{"compound": "potassium tetrafluoropalladate(II) (K₂PdF₄)", "space_group": "C2/m", "system": "positive charge carriers (holes)", "method": "HSE06+SOC", "remark": "The holes are so heavy that they may hop rather than move in bands, which the calculation assumes", "thermopower S with 1e+18 carriers/cm³ at 600 K [μV K⁻¹]": 827, "thermopower S with 1e+19 carriers/cm³ at 600 K [μV K⁻¹]": 628, "thermopower S with 1e+20 carriers/cm³ at 600 K [μV K⁻¹]": 430, "thermopower S with 1e+21 carriers/cm³ at 600 K [μV K⁻¹]": 228}
{"compound": "SrCaMgSbAs", "space_group": "Cmc2₁", "method": "r2SCAN+rVV10", "rms displacement of As along the a axis at 298 K [Å]": 0.091, "root-mean-square displacement of arsenic atoms along b at 298 K [Å]": 0.094, "rms displacement of As along c at 298 K [Å]": 0.090}
{"compound": "D03 Fe3Co", "space_group": "Fm-3m", "system": "Co 2p core level, reference: CoTe2, in space group 164", "method": "DFT (r2SCAN)", "binding energy relative to the Fermi level [eV]": 778.74, "core-level shift (CLS) [eV]": 0.68, "ΔBE (initial-state contribution) [eV]": 0.77, "final-state part of the XPS binding energy shift [eV]": -0.09}
{"compound": "GeSi₂S₆", "space_group": "C2/c", "method": "DFT (r2SCAN)", "calculated band-gap energy [eV]": 2.1}